Calculated properties

Crystal; Space group; System; Method; Remark; Result
AgAu2; I4/mmm; -; r2SCAN; -; enthalpy of formation -0.05 eV atom⁻¹
Mg3HgTe3Se; R3m; -; PBEsol; doubtful; static dielectric constant κ 10.9
AgPd3Ba2Sb4; P-4m2; neutral interstitial B atom (B_{i}), 30-atom cell; r2SCAN; -; density of states within about 0.4 eV of the Fermi energy 0.354 states/eV per atom
AlGa5Mn6 (0 1 0) surface; Cmmm; 17.1 Å film; HSE06; -; calculated E_gap 0.00 eV
Al2MoNb; P4mm; -; LDA; -; "density of states within about 0.4 eV of the Fermi energy 0.693 states/eV per atom; mixing enthalpy with respect to P4/nmm MoAl and P4/nmm NbAl 6.527 meV/atom"
InPd2SrSi (1 0 0) surface; P4/nmm; 4.3 Å film; CHGNet 0.3.0 (machine-learned potential); -; surface energy 0.50 J/m2
MnSn2Te4 (1 0 0) surface; C2/m; 20.3 Å film; HSE06; -; "density of states within about 0.2 eV of the Fermi energy 0.386 states/eV per atom; spin polarization near EF 5.76 %; maximum site-projected spin moment 4.357 μB"
BiRb3S4; I-43m; -; PBEsol; -; calculated E_gap 1.28 eV
MoNb2N3; P-6m2; -; HSE06; -; density of states within about 0.4 eV of the Fermi energy 0.323 states/eV per atom
Ca9In4N; P-1; neutral Ca vacancy (11-fold site), 28-atom cell, from the pure elements; PET-OMAD-S (machine-learned potential); -; formation energy E_f 1.62 eV
scheelite-type ZnSrF4; -; -; HSE06; -; calculated E_gap 7.44 eV
GaB2P3; Imm2; (100) surface, 10.1 Å film; r2SCAN+SOC; -; IP 5.58 eV
HfTi3Ga2; Pmc21; -; PET-OMAD-S (machine-learned potential); -; average volume per atom 17.0 Å3/atom
AuPd2Te6; P-31m; neutral missing Te atom (v_{Te}), 27-atom cell, from the pure elements; PET-OMAD-S (machine-learned potential); -; formation energy E_f 1.27 eV
Ge3Si; Pm; neutral missing Ge atom (v_{Ge}) (site 3 of 12), 64-atom cell, Si-rich; vdW-DF2; doubtful: it includes the strain energy of another functional's geometry; formation energy E_f 1.48 eV
alpha-Bi2Se3; -; substitutional Sb impurity at the Se site (Sb_{Se}) (3-fold site), 1 in 21; r2SCAN+D3(BJ); -; energy of substitution 1.53 eV